MoOCl4 on clean Rh(111), coverage 1.01 per nm², reacted: split into MoOCl2 (on Rh) and 2 × Cl (on Rh), 2 Mo-Cl bonds opened / r2SCAN+rVV10 (remark: this method missed its lab check; other products may be lower) / reactive adsorption energy relative to the gas-phase molecule (negative = exothermic) -4.97 eV
gas-phase reaction SiI4 + H2O → SiI3(OH) + HI / transition-state theory on CCSD(T)//PBE0-D3(BJ) (remark: not checked against measurements; the barrier from the reactants' complex may be much higher) / log10(k_obs/s⁻¹) under pseudo-first-order conditions, 100 Pa co-reactant, 200 °C -6.3 / log10(k_obs/s⁻¹) under pseudo-first-order conditions, 100 Pa co-reactant, 300 °C -4.7 / log10(k_obs/s⁻¹) under pseudo-first-order conditions, 100 Pa co-reactant, 400 °C -3.5
diamond cubic Si (Fd-3m, no. 227), interstitial Ru, charge +1, spin 1/2, about D2d symmetry, nucleus: Si with 4 Si at 2.35 to 2.38 Å and 1 Ru at 2.77 Å, 2.77 Å from the atom with the most spin, mean of 2 alike / HSE06 (remark: rough, as it's sensitive to the k-mesh; the isotropic part lacks core polarization) / ²⁹Si isotropic hyperfine coupling constant -6.44 MHz / axial component b of the ²⁹Si hyperfine tensor (A∥ = a + 2b) -1.55 MHz
glassy Si4O5N2, reaction Si-N + NH3 → Si-NH2 + H-N of one molecule with one Si-N bond, one site selected as typical, initial bond length 1.71 Å, attacked Si linked to 1 O and 3 N, leaving-group N to 3 Si at 113° and 119° to the bond being broken / r2SCAN+rVV10 (remark: this method missed its lab check on reaction energies; a learned potential made the glass; the attacked bond doesn't fully break) / overall reaction energy from the free gas molecule and guest-free glass to the product (negative if downhill) 1.68 eV
Cu2O(100) slab with 5.6 bridge-bonded OH per nm² (native Cu oxide model), reaction C4H10O3P* + H2 → BuPO3H2 + H* at a full inhibitor layer of butylphosphonic acid (bound by BuPO3H2 + OH* → PC4H10O3* + H2O; 5.6 per nm²), A = 1.43 nm² per cell / r2SCAN+rVV10 / H–O separation at the saddle point for the bond that forms 1.27 angstrom / H–Cu separation at the saddle point for the bond that forms 1.56 angstrom / H-H separation in the transition state, bond broken in the reaction 1.00 angstrom / smallest of the 3 scissile oxygen–copper bond distances at the transition state 2.16 angstrom / longest oxygen–copper distance in the transition state among the 3 such bonds broken in the reaction 2.95 angstrom / lower bound on the imaginary frequency of the transition state 753 cm^-1
Cl-covered Si(001)-2×1, reaction Ge2H6(g) + Cl* → GeH3* + GeH3Cl(g) (exchange with a surface group; the two bonds swap partners) at a surface Ge atom next to Si, A = 2.36 nm² per surface cell / HSE06-D3(BJ)//r2SCAN+rVV10 (remark: not checked against measurements; includes a rearrangement after desorption) / desorption energy E_des (gaseous product) -0.02 eV
zinc blende GaN with Ca on 25% of the cation sites and Ti on 25% of the cation sites, stress-free, one quasi-random Ga24Ca12Ti12N48 cell / LDA (remark: not checked against measurements) / unit-cell edge length a 4.649 angstrom
the first transition state in the aqueous cleavage of the Sn-O bond of Sn(OH)3-OSi(OH)3 (a cluster model of a silicate of Sn) by HF2⁻, 3 further explicit waters, etchant at 1 mol/L, a path on which the metal first binds the new group; at this point: Sn-F forms / B3LYP-D4/C-PCM / Sn(central)–O(leaving) bond length 1.976 angstrom / modulus of the imaginary frequency ω_i 76 cm^-1 / Sn···F distance for the bond being formed 2.982 angstrom / angle between the forming bond and the leaving-group bond 77 deg
monoclinic HfO2 (P2_1/c, no. 14), interstitial Ru, charge +1, spin 1/2, about Ci symmetry, nucleus: Hf with 7 O at 2.03 to 2.28 Å, 4.72 Å from the atom with the most spin, mean of 2 alike / HSE06 / Voronoi spin population of the atom 0.006 electrons / d-orbital spin population in the atom's PAW sphere 0.006 electrons
F atom transfer from adsorbed CCCHCCF2 to the Al-terminated θ-CuAl2(001) surface, leaving CCCHCCF* / rev-vdW-DF2 (remark: not checked against measurements) / ΔE_rxn (species adsorbed separately) -1.90 eV
amorphous oxide of In and Zn in the atomic ratio 1:3, Zn atom (bonded to 4 O; 3.66 Å from the defect) at an O vacancy holding two H (charge 0; as two H on metals; the missing O was bonded to 3 In and 1 Zn; nearest metals In at 2.1 Å, Zn at 2.1 Å, In at 2.2 Å, In at 2.6 Å and Zn at 2.9 Å) / r²SCAN (remark: not checked against measurements; a learned potential made the glass; with the core hole its sign may differ) / initial-state Zn 1s core-level binding energy shift relative to the Zn average in the defect-free film 0.11 eV / Zn 1s binding energy shift without final-state effects, relative to the same atom in the absence of the defect 0.04 eV
adlayer of RuCp on Ru(10-11), in-plane cell area 1.59 nm² / rev-vdW-DF2 (remark: not checked against measurements; a forced packing, past saturation) / mean energy of formation per adsorbate from Ru(s), CH4(g) and H2(g) at 5.0 per nm² 5.41 eV
non-crystalline In–Ga–Zn oxide with [In]:[Ga]:[Zn] = 1:2:1, In atom (bonded to 5 O; 3.06 Å from the defect) at an O vacancy (charge 0; the missing O was bonded to 1 In and 2 Ga; nearest metals In at 1.6 Å, Ga at 1.7 Å, Ga at 2.9 Å, In at 3.1 Å and Zn at 3.4 Å) / HSE06 on r2SCAN geometries (remark: such values missed their lab check, which had only other elements; a learned potential made the glass; includes a lasting rearrangement of the glass) / ¹¹⁵In quadrupolar coupling constant C_Q 211 MHz
clean Cu(111), tricarbonyl(trimethylenemethane)ruthenium adsorbed on a full inhibitor layer of pyridine (bound by pyridine → C5H4N* + ½ H2; 4.7 per nm²), less one molecule per cell,, supercell area 1.48 nm², p_gas = 10 Pa / transition-state theory on rev-vdW-DF2//r2SCAN+rVV10 (remark: not checked against measurements; with estimated vibrations) / base-10 logarithm of the equilibrium fractional coverage of the intact adsorbate at 250 °C, without reactions -9.8
Sn-doped SiGe (F-43m, 6.25% of Si sites substituted, 1.5×10²¹ cm⁻³), periodically doped ordered alloy, neutral impurities, r2SCAN cell parameters from before doping, excluding SOC / r²SCAN (remark: not checked against measurements) / energy shift of the top of the valence band on doping, with the cores of the host atoms lined up 0.059 eV / unfolded spectral weight of the valence band maximum 96 % / tin character of the valence band edge 6.0 % / shift of the conduction band minimum on doping, referenced to the host atomic cores 0.005 eV / Bloch character retained by the conduction band edge 98 % / Sn-projected weight of the conduction-band edge 4.1 %
ferroelectric t-PbZr0.5Ti0.5O3(001) (P4mm) between (001)-oriented copper plates with no voltage across them, 17 cation planes thick, ending in (Zr,Ti)O2, ordered alloy, fcc Cu strained to fit the film, abrupt single-domain model, planes counted from the interface that the polarization points away from / r2SCAN+rVV10 (remark: not checked against measurements) / N(E_F) in cation plane 1 0.030 per eV per cation / N(E_F) in cation plane 2 0.0071 per eV per cation / N(E_F) in cation plane 3 0.0022 per eV per cation / N(E_F) in cation plane 4 0.00013 per eV per cation / N(E_F) in cation plane 5 7.5e-05 per eV per cation / N(E_F) in cation plane 6 4.4e-06 per eV per cation